DFT results

rVV10 run on H5NBr2 [Imm2] finished: calculated energy band gap = 4.07 eV